Computed values

formula	symmetry	system	theory	lattice volume expansion due to a single tellurium interstitial [Å3]	ΔM_tot of the cell on adding one Te atom [μB]
Gd3Y13O24	P1	interstitial Te	r2SCAN	21.6	0.00